Computed values

* delafossite copper indium oxide (R-3m, No. 166), +2.25% [0001]/[11-20] shear strain: r²SCAN CBM effective mass 0.51 m_e
* AlAsSiS (P3m1, No. 156): optB88-vdW CBM effective mass 0.57 m_e
* CAsF5N2OSe2 (P2_1/c, No. 14): N12 CBM effective mass 5.64 m_e
* MgCd2Zn2O5 (Cm, No. 8): GGA-PBEsol CBM effective mass 0.11 m_e
* ordered ZrS0.8Se1.2 (P3m1, No. 156): r2SCAN+D3(BJ) CBM effective mass 0.58 m_e
* scandium niobate (ScNbO4) (P-4m2, No. 115), in the YNbO4 lattice: WC (remark: doubtful) CBM effective mass 0.59 m_e
* CaAuF5 (P-1, No. 2): MVS (remark: doubtful) CBM effective mass 4.10 m_e
* SrPdF6 (R-3, No. 148): GGA-PBEsol (remark: doubtful) CBM effective mass 3.20 m_e
* LiBi2NbO6 (P2_1/c, No. 14): GGA-PBEsol CBM effective mass 0.65 m_e
* LiNbTe2 (P63/mmc): r²SCAN CBM effective mass 0.52 m_e
* NaZnCdInS4 (P1, No. 1), P1 ordering, 80% unlike pairs: r²SCAN CBM effective mass 0.20 m_e
* C6H8N2O2Se (P2_1/c, No. 14): vdW-DF-C09 CBM effective mass 1.48 m_e
* lithium fluorosilicate (Li2SiF6) (P321, No. 150): GGA-PBEsol CBM effective mass 0.67 m_e
* C10H12N4O5Se (P1, No. 1): DFT-LDA (remark: doubtful) CBM effective mass 4.74 m_e
* SnGe4Se3Te2 (I4mm, No. 107), +1% isotropic strain within the (110) plane: r²SCAN CBM effective mass 0.17 m_e
* zinc hexafluorogermanate (ZnGeF6) (P-31c, No. 163): SCAN CBM effective mass 0.51 m_e
* Ba3NiO4 (R-3c): GGA-PBEsol (remark: doubtful) CBM effective mass 2.91 m_e
* LaAlSiO (P6_3mc, No. 186), 5 GPa: HSE CBM effective mass 0.28 m_e
* CClN (Imm2, No. 44): r2SCAN+D3(BJ) CBM effective mass 1.11 m_e
* ZnInGaSe2Te2 (C2, No. 5): DFT-LDA (remark: doubtful) CBM effective mass 0.10 m_e
* tetrafluorosilane (SiF4) (C2/c, No. 15): rVV10 CBM effective mass 0.63 m_e
* KSb (P2_1/c, No. 14): r²SCAN CBM effective mass 0.44 m_e
* MgCd5Te6 (C222): DFT-LDA CBM effective mass 0.07 m_e
* Sc6WO12 (R-3, No. 148), +1.2% isotropic strain within the (0001) plane: GGA-PBEsol (remark: doubtful) CBM effective mass 4.44 m_e
* C7H8N4Te (P2_1, No. 4), -1% isotropic strain within the (010) plane: mBEEF (remark: doubtful) CBM effective mass 5.40 m_e
* GaAl4BP6 (Cm, No. 8), [010] axis strained uniaxially by +1%: r²SCAN CBM effective mass 0.37 m_e
* La2STeH2 (P-3m1, No. 164), [1-100] axis strained uniaxially by +2%: HSE CBM effective mass 0.31 m_e
* BaTiS4 (C2/c, No. 15), +1% isotropic strain within the (100) plane: GGA-PBEsol (remark: doubtful) CBM effective mass 2.46 m_e
* C4H12CuN2O4 (P2_1/c, No. 14): r²SCAN CBM effective mass 4.98 m_e
* AgNa2AsS4 (Pmn21): GGA-PBEsol CBM effective mass 0.31 m_e
* BaSrAl4O8 (P1, No. 1): r²SCAN CBM effective mass 0.44 m_e
* Ca2Al2S5 (P-3m1, No. 164), in the Ca2Al2Se5 lattice: DFT-LDA CBM effective mass 0.28 m_e